Simulation summary

## amorphous Si3N4 with 4.3 NH2 and 4.3 NH per nm², reaction N-H* + HfCp(NMe2)3 → N-Hf(C5H5)(NMe2)2* + HNMe2 (HfCp(NMe2)3 = (cyclopentadienyl)tris(dimethylamido)hafnium) at a full inhibitor layer of butanal (bound by butanal → C4H8O*; 0.9 per nm²), 1.16 nm² cell
optB88-vdW//r2SCAN+rVV10 results
remark: not checked against measurements; its edge-sharing tetrahedra may be unusually reactive; one patch of a glass that a learned potential made; the slab has a lower form
transition-state energy (relative to the separated reactants): -0.60 eV
activation barrier (from the adsorbed state): 0.79 eV
shift of the transition-state energy by the inhibitor (inhibited less uninhibited surface, each at its best site): 0.01 eV
reaction energy (from the separated reactants to the adsorbed products): -1.11 eV
reaction energy (from the separated reactants to the separated products): -0.86 eV

## the gas-phase dissociative ionization e⁻ + Ru(allyl)(CO)3 → Ru(CO)3 + allyl⁺ + 2 e⁻
r2SCAN-D4//ωB97X-D3(BJ) results
remark: not checked against measurements
thermochemical threshold energy at 0 K: 10.83 eV

## 2H-molybdenum(IV) sulfide in P63/mmc, barium substituting for molybdenum
HSE06 results
remark: this charge state isn't settled
distance from the Ba atom to its nearest neighbour, S (charge -4): 2.74 Å
displacement of the Ba atom from the lattice site (charge -4): 0.12 Å

## the reaction NH2NH* → NH2N* + H* on Ru(0001)
harmonic transition-state theory on optB88-vdW//rev-vdW-DF2 results
remark: the same calculation in rev-vdW-DF2 missed its lab check on barriers
log10 of the forward rate constant in s⁻¹ (200 °C): 1.4
log10 of the forward rate constant in s⁻¹ (300 °C): 3.5
log10 of the forward rate constant in s⁻¹ (400 °C): 5.0
log10 of the backward rate constant in s⁻¹ (300 °C, per site at unit coverages): 0.8

## monoclinic hafnium dioxide in P21/c, calcium substituting for hafnium adjacent to carbon substituting for oxygen, charge +2, at a 3-fold site of O, C1 symmetry, local vibrational mode: the highest of 2, mainly a stretch of O-C
r2SCAN results
share of the mode's kinetic energy (on the defect's C): 0.61
share of the mode's kinetic energy (on an O 1.29 Å from the defect's C): 0.36

## bare Pt(111) slab, reaction EtOH → OEt* + H* (by O-H scission; EtOH = ethanol), slab cell with a surface area of 1.07 nm²
r2SCAN+rVV10 results
remark: not checked against measurements; its electronic state is in doubt
reaction energy (from the separated reactants to the adsorbed products, with the surface annealed): -0.41 eV

## amorphous InGaZnO4, O atom (bonded to 2 In and 1 Ga; to 3 In and 1 Ga without the defect; 2.63 Å from the defect) at an O vacancy holding one H (charge +1; as H on metal; the missing O was bonded to 1 In, 2 Ga and 1 Zn; nearest metals Ga at 1.8 Å, Zn at 2.1 Å, In at 2.3 Å, Ga at 2.3 Å and Ga at 3.4 Å)
r2SCAN results
remark: such values missed their lab check; a learned potential made the glass; the sign means little, as η is near 1
quadrupole coupling C_Q of ¹⁷O: 4.83 MHz
field-gradient asymmetry η: 0.96

## Sb in place of one Si atom in the top plane of the Si-terminated MnP-type RhSi(011) surface, c > a > b cell setting
rev-vdW-DF2 results
remark: this method missed its lab check on pure metals
substitution energy (Sb taken from gaseous SbH3 minus 3/2 H2, Si returned to solid Si): -1.66 eV
segregation energy (from the like site 4.2 Å deep, negative if this site is favored): -1.54 eV

## amorphous Al2O3 film surface with an areal OH density of 7.2/nm², reaction O-H* + AlMe2(OiPr) → O-AlMe(OiPr)* + CH4 (AlMe2(OiPr) = isopropoxodimethylaluminium) at a full inhibitor layer of acetylacetone (enol) (bound by Hacac + OH* → C5H7O2* + H2O; 3.6 per nm²), less one molecule per cell,, 1.11 nm² periodic slab, gas held at 10 Pa
transition-state theory on ωB97M-V//r2SCAN+rVV10 results
remark: not checked against measurements; one patch of a glass that a learned potential made; the slab has a lower form; with estimated vibrations
log10 of the net rate per site in s⁻¹, ignoring competing reactions (150 °C): 0.5
log10 of the net rate per site in s⁻¹, ignoring competing reactions (250 °C): 0.6
log10 of the net rate per site in s⁻¹, ignoring competing reactions (350 °C): 0.1

## the gas-phase dissociative electron attachment e⁻ + MnO3 → MnO2 + O⁻
ωB97M-V//ωB97X-D3(BJ) results
remark: not checked against measurements; unsure, as CCSD(T) disagrees; the double hybrid and the other functionals disagree
thermochemical threshold energy at 0 K: 2.01 eV

## a-InGaZnO (In:Ga:Zn = 1:2:1), O atom (bonded to 2 In and 1 Ga; 1.69 Å from the defect) at interstitial H (charge +1; as a hydroxyl; nearest metals Zn at 2.4 Å, Ga at 2.4 Å, In at 2.4 Å, Ga at 2.8 Å and In at 2.8 Å)
r2SCAN results
remark: not checked against measurements; a learned potential made the glass; without the cell's charged background, about 0.2 eV higher per unit of positive charge; with the core hole its sign may differ
initial-state O 1s binding-energy shift (relative to its element's mean in the defect-free film): 0.30 eV
initial-state O 1s binding-energy shift (relative to the same atom without the defect): 0.38 eV

## Lu-doped wurtzite GaN with Lu on 16.7% of cation sites, Ga40Lu8N48 SQS (one configuration), (0001) film strained biaxially by +1%, homogeneous +P to -P or reverse switching through the layered hexagonal structure
PBEsol results
remark: not checked against measurements
switching barrier: 383.1 meV per formula unit
energy of the reversed state relative to the start, with the dopants left in place: 0.9 meV per formula unit
spontaneous polarization (half the charge switched along c): 118.7 μC/cm²

## bare Cu(111) slab, tricarbonyl(1,3-cyclohexadiene)ruthenium adsorbed, slab cell with a surface area of 0.88 nm²
r2SCAN+rVV10 results
remark: a lower, reacted state exists
shortest distance from the molecule's C to the surface's Cu: 1.94 Å
shortest distance from the molecule's Ru to the surface's Cu: 2.71 Å
elongation of the molecule's most stretched Ru-C bond on adsorption: 13 %
net Bader charge of the adsorbed molecule: -0.35 e

## monoclinic zirconium oxide in P21/c, osmium substituting for zirconium, total magnetic moment 2 μB for q = +2 and 3 μB for q = +1
HSE06 results
remark: a lower electronic state was found; such values missed their lab check
emission width at 0 K (electron capture at charge +2): 0.57 eV

## atomic F adsorbed on bare anatase TiO2(001), θ = 0.78 nm⁻²
r2SCAN+rVV10 results
remark: not checked against measurements; the real surface's reconstruction is left out; a bond of the surface opens
adsorption energy (negative if bound): -3.12 eV
adsorption energy (against half a free F2 molecule): -2.26 eV

## gaseous Ir(dmae), name: (2-dimethylaminoethoxo)iridium
ωB97M-V//ωB97X-D3(BJ) results
ground-state spin multiplicity: 1

## reaction MoH2Cp2* → MoH2(cyclo[CCHCHCHCH])(Cp)* + H* on Mo(110) precovered with 4.6 H per nm², lateral cell area: 1.75 nm²
RPBE//rev-vdW-DF2 results
remark: the clean surface's value is doubtful
energy of the transition state less that on the clean surface, both relative to the gas: 0.14 eV

## the gas-phase ion-pair formation e⁻ + ZrClBr2 → ZrClBr⁺ + Br⁻ + e⁻
PBE0-D3(BJ)//ωB97X-D3(BJ) results
remark: not checked against measurements
thermochemical threshold energy at 0 K: 8.46 eV

## single Rh atom on freestanding 1T-PtS2 monolayer with two S vacancies at nearest sites on opposite faces
HSE06+rVV10 on r2SCAN+rVV10 geometries results
remark: the same calculation in r2SCAN+rVV10 missed its lab check; the empty opening is metastable
binding energy (at its deepest site, against the free atom, positive if bound): 4.62 eV
energy relative to the free atom (at the transition state for passing through): -2.53 eV
energy relative to an adatom on the pristine sheet (at its deepest site): -2.12 eV
energy relative to an adatom on the pristine sheet (at the transition state for passing through): -0.03 eV

## hexagonal ZnO (zinc(II) oxide) in P63mc, γ-line for a rigid shift of 1/3[1-100] on the (0001) plane, glide set, p = 2×10²⁰ cm⁻³
r2SCAN results
remark: not checked against measurements
unstable stacking fault energy (relaxed only along the normal): 1003 mJ/m²
fraction of the slip at the energy's maximum (relaxed only along the normal): 0.5
greatest restoring stress (relaxed only along the normal): 17.53 GPa
fault energy after the whole slip (relaxed only along the normal): 67.8 mJ/m²

## cubic BN (boron nitride) in F-43m, interstitial zinc, in the lowest-energy configuration along its migration path
HSE06 results
remark: a rival form or path lies close; not checked against measurements
lowest principal value of the elastic dipole (positive if it expands the crystal) (charge +2, Fermi level at the valence band top): 30.7 eV
middle principal value of the elastic dipole (positive if it expands the crystal) (charge +2, Fermi level at the valence band top): 42.8 eV
highest principal value of the elastic dipole (positive if it expands the crystal) (charge +2, Fermi level at the valence band top): 44.7 eV

## amorphous In-Zn-O with In:Zn = 5:1, O atom (bonded to 2 In and 1 Zn; 3.02 Å from the defect) at an O vacancy holding two H (charge +2; as one H on metal and a hydroxyl; the missing O was bonded to 4 In and 1 Zn; nearest metals Zn at 2.0 Å, In at 2.3 Å, In at 2.6 Å, In at 2.7 Å and In at 2.8 Å)
r2SCAN results
remark: not checked against measurements; a learned potential made the glass; without the cell's charged background, about 0.2 eV higher per unit of positive charge; with the core hole its sign may differ
initial-state O 1s binding-energy shift (relative to its element's mean in the defect-free film): 0.08 eV
initial-state O 1s binding-energy shift (relative to the same atom without the defect): 0.17 eV

## otherwise hydrogen-terminated 4H-SiC(000-1) surface with steps one bilayer high, reaction SiHCl3(g) → SiHCl2* + Cl* (dissociative adsorption; SiHCl2 goes to the C atom and Cl to the Si atom) at an atom of a step's edge and the lower terrace's nearest (bare Si and bare C), lateral cell area of 2.62 nm²
r2SCAN+rVV10 results
zero-point correction to the adsorption energy before reaction: 0.01 eV
zero-point correction to the reaction energy (from the separated reactants to the product): 0.07 eV

## BPSG (Si28B6P4O75 model, Si:B:P = 14:3:2), reaction P-O + NH3 → P-NH2 + H-O of one molecule with one P-O bond, at one 1.56 Å bond picked for a low transition state, with the attacked P bonded to 4 O, and the leaving O to 1 B and 1 P at an angle of 110° to the bond, before the molecule comes
r2SCAN+rVV10 results
remark: the glass is a bond-switching model
Bader charge of the attacked P: 3.74 e
Bader charge of the leaving O: -1.58 e